Simulation summary

amorphous InGaZnO4, O atom (bonded to 1 In, 1 Ga and 2 Zn; 1.84 Å from the defect) at interstitial H (charge +1; as a hydroxyl; nearest metals Zn at 2.2 Å, Ga at 2.3 Å, In at 2.4 Å, In at 2.6 Å and Zn at 2.7 Å) | r2SCAN meta-GGA (remark: such values missed their lab check; a learned potential made the glass) | quadrupole coupling C_Q of ¹⁷O -2.38 MHz | field-gradient asymmetry η 0.28